| Formula | Symmetry | Method | Result |
|---|---|---|---|
| TiLuO3Br | No. 12 | r²SCAN shifted to the HSE06 gap | n (λ = 589 nm, E at 42° to c) 2.13; index of refraction along b at a wavelength of 589 nm 2.13; refractive index at 589 nm in a direction 25° from the a axis 2.21 |
| Sn3SrS4 | No. 6 | r²SCAN+rVV10 shifted to the HSE06 gap | refractive index at 589 nm in a direction 27° from the a axis 3.69; n (λ = 589 nm, E at 29° to c) 3.93; index of refraction along b at a wavelength of 589 nm 4.47 |
| MnCaF5 | No. 15 | r²SCAN+U shifted to the HSE06 gap | index of refraction for c-polarized light (589 nm) 1.44; index of refraction along b at a wavelength of 589 nm 1.49; index of refraction for 589 nm light polarized perpendicular to the bc-plane 1.52 |
| Be2GeSiP4 | No. 82 | r²SCAN shifted to the HSE06 gap | refractive index perpendicular to the c axis at 589 nm 3.24; index of refraction for c-polarized light (589 nm) 3.23 |
| MnLuF7 | No. 11 | r²SCAN+U shifted to the HSE06 gap | refractive index at 589 nm in a direction 6° from the a axis 1.62; index of refraction along b at a wavelength of 589 nm 1.64; principal refractive index at 589 nm (axis nearly normal to the ab plane) 1.67 |
| AgSeO4 | No. 62 | r²SCAN shifted to the HSE06 gap | index of refraction along a at a wavelength of 589 nm 3.49; index of refraction along b at a wavelength of 589 nm 3.85; index of refraction for c-polarized light (589 nm) 2.94 |
| In2(C2O4)3·6H2O | No. 14 | r²SCAN+rVV10 shifted to the HSE06 gap | index of refraction along b at a wavelength of 589 nm 1.53; n (λ = 589 nm, E at 38° to c) 1.62; refractive index at 589 nm in a direction 31° from the a axis 1.73 |
| InBiPbCl6 | No. 163 | r²SCAN shifted to the HSE06 gap + SOC | refractive index perpendicular to the c axis at 589 nm 2.33; index of refraction for c-polarized light (589 nm) 2.36 |
| Cu2Mn2O7 | C2/c | r²SCAN+U shifted to the HSE06 gap | index of refraction for 589 nm light polarized perpendicular to the bc-plane 2.32; index of refraction for c-polarized light (589 nm) 2.93; index of refraction along b at a wavelength of 589 nm 3.05 |
| V2I3Br3 | No. 6 | r²SCAN+U+rVV10 shifted to the HSE06 gap | refractive index at 589 nm in a direction 14° from the a axis 2.52; n (λ = 589 nm, E at 43° to c) 2.79; index of refraction along b at a wavelength of 589 nm 2.86 |
| CaAgF6 | P-1 | r²SCAN shifted to the HSE06 gap | n (λ = 589 nm, E at 33° to b) 1.93; n (λ = 589 nm, E at 42° to c) 1.97; n (λ = 589 nm, E at 56° to c) 4.43 |
| C16H11N4O3Re | P-1 | r²SCAN+rVV10 shifted to the HSE06 gap | n (λ = 589 nm, E at 43° to c) 1.85; n (λ = 589 nm, E at 33° to b) 2.07; refractive index at 589 nm in a direction 36° from the a axis 2.23 |
| Sr3InAlO6 | R-3c | r²SCAN shifted to the HSE06 gap | refractive index perpendicular to the c axis at 589 nm 1.88; index of refraction for c-polarized light (589 nm) 1.95 |
| C7H13CoN6 | No. 11 | r²SCAN+rVV10 shifted to the HSE06 gap | index of refraction along b at a wavelength of 589 nm 1.63; n (λ = 589 nm, E at 53° to c) 1.65; refractive index at 589 nm in a direction 27° from the a axis 1.67 |
| CrFe2K2Se4 | No. 12 | r²SCAN shifted to the HSE06 gap | index of refraction along a at a wavelength of 589 nm 2.46; refractive index along c* at a wavelength of 589 nm 2.37; index of refraction along b at a wavelength of 589 nm 3.00 |
| Bi2CaS4 | No. 62 | r²SCAN+rVV10 shifted to the HSE06 gap | index of refraction along a at a wavelength of 589 nm 3.43; index of refraction along b at a wavelength of 589 nm 3.41; index of refraction for c-polarized light (589 nm) 3.41 |
| BeAgTlF4 | No. 11 | r²SCAN shifted to the HSE06 gap | refractive index at 589 nm in a direction 32° from the a axis 1.76; index of refraction along b at a wavelength of 589 nm 1.79; n (λ = 589 nm, E at 24° to c) 1.80 |
| Cr5InSe8 | No. 8 | r²SCAN shifted to the HSE06 gap | n (λ = 589 nm, E at 17° to c) 3.09; index of refraction along b at a wavelength of 589 nm 3.51; refractive index at 589 nm in a direction 32° from the a axis 3.99 |
| Mg(ClO2)2·6H2O | P42/nmc | r²SCAN+rVV10 shifted to the HSE06 gap | refractive index perpendicular to the c axis at 589 nm 1.52; index of refraction for c-polarized light (589 nm) 1.48 |
| CoYbO3 | No. 62 | r²SCAN+U shifted to the HSE06 gap | index of refraction along a at a wavelength of 589 nm 2.37; index of refraction along b at a wavelength of 589 nm 2.39; index of refraction for c-polarized light (589 nm) 2.34 |
| C17H19ClN2O | No. 2 | r²SCAN+rVV10 shifted to the HSE06 gap | refractive index at 589 nm in a direction 18° from the a axis 1.58; n (λ = 589 nm, E at 41° to c) 1.96; n (λ = 589 nm, E at 54° to b) 2.60 |
| Co9Ba2O14 | No. 148 | r²SCAN+U shifted to the HSE06 gap | refractive index perpendicular to the c axis at 589 nm 2.48; index of refraction for c-polarized light (589 nm) 2.49 |
| BiAgF4 | No. 123 | r²SCAN shifted to the HSE06 gap | refractive index perpendicular to the c axis at 589 nm 1.78; index of refraction for c-polarized light (589 nm) 1.77 |
| NbCaRbS4 | No. 11 | r²SCAN+rVV10 shifted to the HSE06 gap | principal refractive index at 589 nm (axis nearly normal to the ab plane) 2.32; index of refraction along b at a wavelength of 589 nm 2.38; refractive index at 589 nm in a direction 6° from the a axis 2.44 |
| C19H17N | No. 4 | r²SCAN+rVV10 shifted to the HSE06 gap | index of refraction along b at a wavelength of 589 nm 1.77; principal refractive index at 589 nm (axis nearly normal to the ab plane) 1.86; refractive index at 589 nm in a direction 3° from the a axis 2.07 |
| FeKCl2F | No. 123 | r²SCAN+U shifted to the HSE06 gap | refractive index perpendicular to the c axis at 589 nm 1.75; index of refraction for c-polarized light (589 nm) 1.66 |
| V2ThSrO8 | No. 119 | r²SCAN shifted to the HSE06 gap | refractive index perpendicular to the c axis at 589 nm 1.99; index of refraction for c-polarized light (589 nm) 2.17 |
| ZrMn2F8 | No. 82 | r²SCAN+U shifted to the HSE06 gap | refractive index perpendicular to the c axis at 589 nm 1.58; index of refraction for c-polarized light (589 nm) 1.57 |
| PaPb2Cs3S6 | No. 12 | r²SCAN+rVV10 shifted to the HSE06 gap | refractive index along c* at a wavelength of 589 nm 2.34; index of refraction along b at a wavelength of 589 nm 2.56; index of refraction along a at a wavelength of 589 nm 2.57 |
| C10H13BiCl2O2 | No. 2 | r²SCAN shifted to the HSE06 gap + SOC | refractive index at 589 nm in a direction 46° from the a axis 1.81; n (λ = 589 nm, E at 57° to c) 1.91; n (λ = 589 nm, E at 42° to c) 1.93 |
| YAcAs2O8 | No. 82 | r²SCAN shifted to the HSE06 gap | refractive index perpendicular to the c axis at 589 nm 1.89; index of refraction for c-polarized light (589 nm) 1.86 |
| PdMg2O4 | No. 74 | r²SCAN shifted to the HSE06 gap | index of refraction along a at a wavelength of 589 nm 2.21; index of refraction along b at a wavelength of 589 nm 2.39; index of refraction for c-polarized light (589 nm) 2.38 |